Calculated properties

Within PET-OMAD-S (machine-learned potential), the (100) surface of VCoGe (Pnma) (14.9 Å film) is found to have a surface energy γ of 2.3 J m-2.
The (100) surface of Al1 Cu4 (I4/m, No. 87) (t_film = 8.6 Å) was studied in PBEsol, where its surface energy γ equals 1.9 J m-2.